Simulation summary

AlB2-type HfB2 (P6/mmm, #191) by DFT-PBE → ρλ along the c-axis 22.66 10⁻¹⁶ Ω m²
LiCa (P4/mmm) by AM05 → ρλ along the c-axis 11.16 10⁻¹⁶ Ω m²
WC-type MoC by DFT-PBE → ρλ along the c-axis 19.29 10⁻¹⁶ Ω m²
hcp Zn (P63/mmc, #194) by DFT-PBEsol → ρλ along the c-axis 7.575 10⁻¹⁶ Ω m²
trigonal Na2Li (P-3m1, #164) by DFT-PBEsol → ρλ along the c-axis 14.63 10⁻¹⁶ Ω m², mixing enthalpy (reference states: Li and Na, both in space group Im-3m) 41.95 meV per atom
Cu3ZnPd2 (P-3m1) by DFT-PBEsol → ρλ along the c-axis 8.761 10⁻¹⁶ Ω m²
L10 AgAu (P4/mmm) by DFT (r2SCAN) → ρλ along the c-axis 10.43 10⁻¹⁶ Ω m²
trigonal Ru3Ti2Al (P-3m1, #164) by DFT-PBEsol → ρλ along the c-axis 11.43 10⁻¹⁶ Ω m², E_mix (ref. RuAl and RuTi, both Pm-3m) -57.95 meV per atom
tetragonal IrPt (P4/mmm, #123) by DFT (r2SCAN) → ρλ along the c-axis 3.541 10⁻¹⁶ Ω m²
hexagonal WC (P-6m2, #187) by DFT-PBE → ρλ along the c-axis 29.61 10⁻¹⁶ Ω m²
rhombohedral RuAl (R-3m, #166) by DFT-PBEsol → ρλ along the c-axis 5.611 10⁻¹⁶ Ω m²